Calculated properties

Calculations on an Al-for-Zn substitution (Al_{Zn}) in tetragonal MoZnSr2O6 with r2SCAN with HSE06 band edges (remark: further charges may be stable) yield an emission width at 300 K (hole capture at charge 0) of 0.59 eV.